Calculated properties

Calculations on the reaction Hf(NMe2)4 → Hf(NMe2)3* + NMe2* (Hf(NMe2)4 = tetrakis(dimethylamido)hafnium) at a full inhibitor layer of butyl(dimethylamino)dimethylsilane (bound by SiMe2(nBu)(NMe2) → SiC8H20N* + ½ H2; 2.0 per nm²), less one molecule per cell, on bare (110) face of tungsten (supercell area of 1.48 nm²) with rev-vdW-DF2//r2SCAN+rVV10 (remark: not checked against measurements) yield a reaction energy from the separated reactants to the adsorbed products of -1.26 eV.
Calculations on the reaction Al(EtCp)Cl* → AlCl* + (EtCp)* on Al-terminated RuAl(100) with rev-vdW-DF2 (remark: this method puts whole depositions too far uphill) yield a reaction energy for separately adsorbed reactants and products of 0.14 eV.
Calculations on CH2CCH_ads → CHCCH_ads + H_ads on silicon-terminated CoSi2(111) with rev-vdW-DF2 (remark: not checked against measurements) yield a reaction energy for separately adsorbed reactants and products of 0.45 eV.
Calculations on the reaction O-H* + MoOCl4 → O-MoOCl3* + HCl on amorphous Al2O3 film surface with an areal OH density of 7.2/nm² (supercell area of 1.11 nm²) with rev-vdW-DF2//r2SCAN+rVV10 (remark: not checked against measurements; one patch of a glass that a learned potential made; other bonds change too; the slab has a lower form) yield a reaction energy from the separated reactants to the adsorbed products of -1.41 eV, a ΔE_r for non-interacting reactants going to non-interacting products of -0.96 eV and a product desorption energy of 0.45 eV.
Calculations on the reaction Ru(CH2CHCH2)2(cod)* → Ru(CH2CHCH2)(cod)* + CH2CHCH2* on Ru(0001) (cod: 1,5-cyclooctadiene) with r2SCAN+rVV10//rev-vdW-DF2 (remark: this method puts whole depositions too far uphill) yield a reaction energy for separately adsorbed reactants and products of -2.73 eV.
Calculations on the reaction ScCp2Cl* → Sc(cyclo[CCHCHCHCH])CpCl* + H* on Al/Sc-terminated Al3Sc(111) with r2SCAN+rVV10//rev-vdW-DF2 (remark: this method puts whole depositions too far uphill) yield a reaction energy for separately adsorbed reactants and products of -0.94 eV.
With r2SCAN+rVV10//rev-vdW-DF2, we obtain for C6H6* → cyclo[CCHCHCHCHCH]* + H* on the Mo(321) surface (remark: not checked against measurements) a reaction energy for separately adsorbed reactants and products of -0.22 eV.
Calculations on the reaction O-H* + HfCp2Me2 → O-Hf(C5H5)2Me* + CH4 (HfCp2Me2 = bis(cyclopentadienyl)dimethylhafnium) at a full inhibitor layer of aniline (bound by aniline + OH* → C6H6N* + H2O; 4.2 per nm²), less one molecule per cell, on amorphous HfO2 with 6.7 OH per nm² (1.19 nm² cell) with HSE06-D3(BJ)//r2SCAN+rVV10 (remark: not checked against measurements; a surface atom is drawn up, over an unknown barrier; one patch of a glass that a learned potential made) yield a reaction energy from the separated reactants to the adsorbed products of -0.47 eV and a ΔE_r for non-interacting reactants going to non-interacting products of -0.59 eV.
Calculations on *CH2F2 → *CHF2 + *H over Rh(111) with r2SCAN+rVV10//rev-vdW-DF2 (remark: not checked against measurements; the slab's lower magnetic state isn't used) yield a reaction energy for separately adsorbed reactants and products of -0.40 eV.
With RPBE//r2SCAN+rVV10, we obtain for the etch step HF(g) → F (on 1 Ir) + H (on 1 O) (HF splitting its H-F bond, starting over Ir and O) on bare IrO2(110) surface (cell area 1.20 nm²) (remark: not checked against measurements) a reaction energy from the separated reactants to the product of -1.62 eV.
With rev-vdW-DF2 on r2SCAN+rVV10 geometries, we obtain for the reaction Si-O + H2O → Si-OH + H-O of one molecule with one Si-O bond in OSG network (SiCOH) of composition Si32C16O48H32 whose bridging units are 25% CH2 (one representative site, d(Si–O) = 1.64 Å, ∠Si–O–Si = 131°, attacked Si bound to 2 O + 2 C, leaving O to 2 Si) (remark: the same calculation in r2SCAN+rVV10 missed its lab check on reaction energies; the glass is a bond-switching model) a reaction energy relative to the gas-phase molecule and the pristine glass (negative = exothermic) of 0.78 eV.
Calculations on the reaction O-[C3H9Si]* + Ru(EtCp)(dmpd) → O-Ru(EtCp)* + [C3H9Si]dmpd (Ru(EtCp)(dmpd) = (2,4-dimethylpentadienyl)(ethylcyclopentadienyl)ruthenium) at a full inhibitor layer of (dimethylamino)trimethylsilane (bound by SiMe3(NMe2) + H* → SiC3H9* + C2H7N; 2.8 per nm²), less one molecule per cell, on amorphous SiO2 film surface with an areal OH density of 4.1/nm² (supercell area of 1.45 nm²) with ωB97M-V//r2SCAN+rVV10 (remark: not checked against measurements; one patch of a glass that a learned potential made; the separated products may be too high; the slab has a lower form) yield a ΔE_r for non-interacting reactants going to non-interacting products of 2.88 eV.
With RPBE//rev-vdW-DF2, we obtain for the reaction Ni(CH2CHCH2)* + H* → Ni* + CH3CHCH2* on Ni/Si-terminated NiSi(111) (remark: this method puts whole depositions too far uphill) a reaction energy for separately adsorbed reactants and products of -0.08 eV.
Calculations on the reaction SiC* → C* + Si* on Si-terminated NiSi2(111) with RPBE//rev-vdW-DF2 (remark: not checked against measurements) yield a reaction energy for separately adsorbed reactants and products of 0.01 eV.
With rev-vdW-DF2//r2SCAN+rVV10, we obtain for the reaction Ru(tmm)(CO)3 → Ru(tmm)(CO)2* + CO (Ru(tmm)(CO)3 = tricarbonyl(trimethylenemethane)ruthenium) at a full inhibitor layer of acetylacetone (enol) (bound by Hacac + NH2* → C5H7O2* + NH3; 3.4 per nm²), less one molecule per cell, on amorphous Si3N4 with 4.3 NH2 and 4.3 NH per nm² (1.16 nm² cell) (remark: not checked against measurements; its edge-sharing tetrahedra may be unusually reactive; one patch of a glass that a learned potential made; the slab has a lower form) a reaction energy from the separated reactants to the adsorbed products of 1.35 eV and a ΔE_r for non-interacting reactants going to non-interacting products of 1.53 eV.
Calculations on the reaction SnCl4(g) → SnCl3* + Cl* (dissociative adsorption) at two bonded surface atoms (bare Ge and bare Ge) on H-covered Ge(110) surface, apart from the reacting sites (surface supercell of 1.36 nm²) with HSE06-D3(BJ)//r2SCAN+rVV10 with a ωB97M-V cluster correction (remark: not checked against measurements) yield a reaction energy relative to the separated reactants of -2.60 eV.
With rev-vdW-DF2, we obtain for *CNC(CH3)NCHO → *CNC(CH3)NCO + *H over Ir(111) (remark: not checked against measurements) a reaction energy for separately adsorbed reactants and products of -0.24 eV.
Calculations on the surface reaction CH2NH2* → CH2NH* + H* on the Si-terminated MnP-type RhSi(011) surface (axes b < a < c) with r2SCAN+rVV10//rev-vdW-DF2 (remark: not checked against measurements) yield a reaction energy for separately adsorbed reactants and products of 0.19 eV.
Calculations on the reaction NH* + O* → OH* + N* on Al-terminated Al3Ta(110) with optB88-vdW//rev-vdW-DF2 (remark: not checked against measurements) yield a reaction energy for separately adsorbed reactants and products of 1.04 eV.
With r2SCAN+rVV10//rev-vdW-DF2, we obtain for AlH2(CH3)_ad → AlH(CH3)_ad + H_ad on Al-terminated γ-TiAl (110) (remark: this method puts whole depositions too far uphill; the slab's lower magnetic state isn't used) a reaction energy for separately adsorbed reactants and products of -0.47 eV.
With r2SCAN+rVV10, we obtain for the reaction H* + H* → H2(g) (recombinative desorption) at two neighbouring rebonded atoms at a step's foot (Si-H and Ge-H) on H-covered Si(001)-2×1 with rebonded SB steps (4.73 nm² cell) (remark: not checked against measurements) a ΔE_rxn (separated products) of 2.01 eV, a reaction energy to the adsorbed products, before desorption of 1.97 eV and an E_des of the gaseous product of 0.04 eV.
Calculations on CH3CHCH* dissociation to CH2CHCH* + H* on Ni-terminated δ-Ni2Si(100) (cell axes ordered b < a < c) with rev-vdW-DF2 (remark: not checked against measurements) yield a reaction energy for separately adsorbed reactants and products of 0.38 eV.
With optB88-vdW//r2SCAN+rVV10, we obtain for the reaction HfCp(NMe2)3 → Hf(C5H5)(NMe2)2* + NMe2* (HfCp(NMe2)3 = (cyclopentadienyl)tris(dimethylamido)hafnium) at a full inhibitor layer of acetic acid (bound by AcOH → C2H3O2* + ½ H2; 6.7 per nm²), less one molecule per cell, on bare (111) face of copper (supercell area of 1.48 nm²) (remark: not checked against measurements; a product has no bond to the surface, and might desorb; a surface atom is drawn up, over an unknown barrier; the inhibitors move aside, over an unknown barrier) a reaction energy from the separated reactants to the adsorbed products of -0.21 eV.
Calculations on the reaction OH* + aniline → NHPh* + H2O on disordered RuO2 layer on Ru(0001), with 3.8 OH per nm² (a model of ruthenium's native oxide) (supercell area of 1.57 nm²) with RPBE//r2SCAN+rVV10 (remark: not checked against measurements; its electronic state is in doubt; one patch of a glass that a learned potential made) yield a reaction energy from the separated reactants to the adsorbed products of 0.84 eV, a ΔE_r for non-interacting reactants going to non-interacting products of 0.97 eV and a product desorption energy of 0.13 eV.
Calculations on the reaction O-H* + MoCl5 → O-MoCl4* + HCl at a full inhibitor layer of trimethoxy(propyl)silane (bound by Si(nPr)(OMe)3 + H* → SiC5H13O2* + CH4O; 1.8 per nm²) on O-covered TiN(111) (1 ML O in the sites the next N layer would occupy), 1/3 of the O carrying H (supercell area of 1.62 nm²) with rev-vdW-DF2//r2SCAN+rVV10 (remark: not checked against measurements) yield a reaction energy from the separated reactants to the adsorbed products of -0.60 eV and a ΔE_r for non-interacting reactants going to non-interacting products of -0.23 eV.
Calculations on the reaction N (adatom) + Si (top layer) → N (top layer) + Si (adatom) (an adatom's exchange into the top layer) on clean silicon (001) 2×1 surface under an equibiaxial in-plane strain of −3.0% (surface supercell of 2.22 nm²) with rev-vdW-DF2//r2SCAN+rVV10 (remark: not checked against measurements) yield a reaction energy of -0.08 eV.
With RPBE//rev-vdW-DF2, we obtain for C2H5* → CH3* + CH2* on the Si-terminated C49-TiSi2(021) surface (a < c < b) (remark: not checked against measurements) a reaction energy for separately adsorbed reactants and products of 0.09 eV.
Calculations on the reaction Si-H + H2O → Si-OH + H2 of one molecule with one Si-H bond in Si-rich a-SiN:H with 13 at.% H (Si52N56H16 model) (at one 1.48 Å bond picked as typical, with the attacked Si bonded to 1 H, 2 N and 1 Si, and the leaving H to 1 Si) with rev-vdW-DF2 on r2SCAN+rVV10 geometries (remark: the same calculation in r2SCAN+rVV10 missed its lab check on reaction energies; the glass is a bond-switching model) yield a ΔE_r (free gas + empty glass → reacted glass + free gaseous byproduct, < 0 if favorable) of -0.89 eV.
Calculations on the reaction O-H* + Ru(tmm)(CO)3 → O-Ru(CO)3(tmm·H)* (Ru(tmm)(CO)3 = tricarbonyl(trimethylenemethane)ruthenium) on amorphous TiO2 film surface with an areal OH density of 4.1/nm² (supercell area of 1.46 nm²) with r2SCAN+rVV10 (remark: not checked against measurements; one patch of a glass that a learned potential made) yield a reaction energy from the separated reactants to the adsorbed products of -1.17 eV.
With PBE0-D3(BJ) on r2SCAN+rVV10 geometries, we obtain for the reaction Hf-O + H2 → Hf-H + H-O of one molecule with one Hf-O bond in HfSiO4 with an amorphous structure (attack at the Hf of one HfO6 unit, on a typical 2.24 Å bond whose leaving O is linked to 1 Si and 2 Hf at 104° and 127° to it) (remark: the same calculation in r2SCAN+rVV10 missed its lab check on reaction energies; a learned potential made the glass; other bonds change too; the search is unsure in glasses with a metal; the attacked bond doesn't fully break) a reaction energy relative to the gas-phase molecule and the pristine glass (negative = exothermic) of 1.30 eV.